Lu2MgSiO6 (space group P21/c)
functional: DFT (r2SCAN)
bulk modulus: 202 GPa